| Compound | Space group | Case | Method | Result |
|---|---|---|---|---|
| Pd11Ni2Ga3Al2 | No. 12 | - | PBE | net moment 0.0 μB/atom |
| WS2 | - | ultrathin sheet | rev-vdW-DF2 | mean in-plane Young's modulus of the sheet 146.7 N/m |
| GaN | Fmm2 | at 1.5 GPa | r²SCAN+rVV10 | enthalpy relative to the P63/mmc structure -66.86 meV/atom |
| CuNi | No. 166 | keeping the PdNi lattice | PW91 | calculated band gap 0.0 eV |